DFT results

Ga₄AgBa₂Ge₃ in #115, neutral point defect V_Ba, 30-atom simulation cell, with respect to the elemental phases by DFT-LDA (remark: doubtful: it includes the strain energy of another functional's geometry) => ΔE_f 3.47 eV
GaNiRuMn in #216, neutral point defect Ru_Ga, 32-atom simulation cell, with respect to the elemental phases by DFT (PBEsol) (remark: doubtful: the cells may be in different spin or electronic states, so their differences needn't come from the stated change) => ΔE_f 2.56 eV
CoYBN in #129, neutral point defect Co_Y, 32-atom simulation cell, with respect to the elemental phases by DFT (r2SCAN) => ΔE_f 5.32 eV
SnRh₂Ti in #139, neutral point defect V_Sn, 32-atom simulation cell, with respect to the elemental phases by hybrid DFT (HSE06) (remark: doubtful: it includes the strain energy of another functional's geometry) => ΔE_f 3.14 eV
HgCd₇Se₇Te in #8, neutral point defect V_Se (site 6 of 7), 32-atom simulation cell, with respect to the elemental phases by r²SCAN+SOC (remark: doubtful: it includes the strain energy of another functional's geometry) => ΔE_f 1.98 eV
InTa₄C₂As in #187, neutral point defect V_In, 32-atom simulation cell, with respect to the elemental phases by MACE-MPA-0 (machine-learned potential) => ΔE_f 1.82 eV
TiPd3 in I4/mmm, neutral Ti vacancy, 32-atom cell, Pd-rich by DFT (r2SCAN) => ΔE_f 1.26 eV
ZnPd₄Ti₂Mg in #166, neutral point defect Pd_Mg, 32-atom simulation cell, with respect to the elemental phases by DFT (r2SCAN) => ΔE_f 0.33 eV
ordered SnS₁.₆Se₀.₄ in #164, neutral point defect S_Se, 45-atom simulation cell, with respect to the elemental phases by r²SCAN+rVV10 => ΔE_f -0.32 eV
Hf4GePN2 in P-6m2, neutral He interstitial, 32-atom cell, from the pure elements by hybrid DFT (HSE06) (remark: doubtful: it includes the strain energy of another functional's geometry) => ΔE_f 3.03 eV
BiYbBa₂O₆ in #148, neutral point defect V_Ba, 30-atom simulation cell, with respect to the elemental phases by hybrid DFT (HSE06) (remark: doubtful: it includes the strain energy of another functional's geometry) => ΔE_f 10.94 eV
Sc3AuO6 in P-1, neutral O vacancy (next to 4 Sc), 30-atom cell, from the pure elements by hybrid DFT (HSE06) => ΔE_f 2.74 eV
YLaGeSe in #160, neutral point defect V_Se, 28-atom simulation cell, with respect to the elemental phases by optB88-vdW => ΔE_f 4.78 eV
RbGeSbBr₆ in #149, neutral point defect Rbᵢ, 27-atom simulation cell, with respect to the elemental phases by DFT (r2SCAN) (remark: doubtful: the cell's symmetry or starting geometry may have kept it from a lower structure) => ΔE_f -1.32 eV
KNaTa2O6 in Amm2, neutral Na-on-K antisite, 40-atom cell, from the pure elements by hybrid DFT (HSE06) (remark: doubtful: it includes the strain energy of another functional's geometry) => ΔE_f 0.14 eV
Pd₂PtY₃Mg₃ in #157, neutral point defect Mg_Pd, 54-atom simulation cell, with respect to the elemental phases by MS1 (remark: doubtful: it includes the strain energy of another functional's geometry) => ΔE_f 2.55 eV